DFT results

According to r2SCAN, Na3F2Cl (P-3m1) has a theoretical smallest valence-to-conduction band gap at the same k-point of 4.683 eV.